Ta2W2S7Te (P3m1), Bi substituting for S (site 5 of 7), 1 in 21 / PET-OMat-S (machine-learned potential) (remark: doubtful: it includes the strain energy of another functional's geometry) / substitutional energy 2.4 eV
orthorhombic Pd2B (Pnnm, orthorhombic), aluminum replacing boron, 1 in 8 / PBEsol / substitutional energy 0.0 eV
orthorhombic ordered Mg2.5Zn0.5Ag (Pbam, orthorhombic), lithium replacing zinc, 1 in 4 / SevenNet-l3i5 (machine-learned potential) / substitutional energy 0.0 eV
L12 PdCu3, platinum replacing copper, 1 in 24 / r²SCAN / substitutional energy -0.1 eV
rhombohedral Sc8C3Se3O (R-3m, rhombohedral), boron replacing carbon, 1 in 6 / PBEsol / substitutional energy 1.1 eV
hexagonal Cu11Al (P-62m, hexagonal), gold replacing copper (site 4 of 4), 1 in 33 / r²SCAN / substitutional energy 0.0 eV
monoclinic InAsS (P21/m, monoclinic), phosphorus replacing arsenic, 1 in 8 / PBEsol / substitutional energy 0.2 eV
LaAu2Zn2 (I4/mmm), Mg substituting for Zn, 1 in 10 / r²SCAN+SOC / substitutional energy -0.2 eV
CaGa2O4 (Fd-3m), Cd substituting for Ca, 1 in 4 / PBEsol / substitutional energy 3.5 eV
MgPd2Cu (C2/m), Zn substituting for Cu, 1 in 8 / PBEsol / substitutional energy -0.8 eV
orthorhombic Sr2Ag4ZnSn3 (C222, orthorhombic), barium replacing strontium, 1 in 6 / rev-vdW-DF2 (remark: doubtful: it includes the strain energy of another functional's geometry) / substitutional energy -0.2 eV
cubic Fe7InN2 (Fm-3m, cubic), phosphorus replacing nitrogen, 1 in 8 / MACE-MPA-0 (machine-learned potential) / substitutional energy 0.3 eV